Computed values

Q: What does AM05 give for Hf3ZnN (Cmcm)?
A: The electronic DOS in a window of about ±0.4 eV centered on the Fermi energy is 0.598 states/eV per atom.

Task: estimate the DFT-PBE result for a (0001) film of MnNb2 (about 11 Å thick ({111} on the underlying cubic axes), with Zr for the outermost Nb).
Answer: electronic DOS in a window of about ±0.2 eV centered on the Fermi energy 1.039 states/eV per atom